First-principles data

Crystal; Case; Theory; Remark; Fermi level above the amorphous InGaZnO4 VBM at which charge states +4 and +3 have equal formation energy [eV]
an O vacancy with added SH near the interface of amorphous SiO2 on amorphous InGaZnO4; 0.8 Å into the amorphous InGaZnO4 from interface 1; HISS; "one site in one model; a metastable level in HSE06; the passivant doesn't stay bonded at the defect; includes a wider rearrangement of the stack; an unsure charge correction; the same calculation in HSE06 missed its lab check"; 1.85